Computed values

Crystal	Space group	Method	Result	experimental value
Ni₇HgBa₈F₃₂	P1, #1	r²SCAN+U	compression modulus 61 GPa	-
K3NaSn3Se8	P4/nbm	r²SCAN+rVV10	theoretical density 4.17 g/cm3; energy relative to the most stable decomposition products -1 meV/atom; crystal binding energy relative to isolated atoms 3.31 eV atom⁻¹	K3NaSn3Se8 (tetragonal): density 4.155 g/cm³ (X-ray density)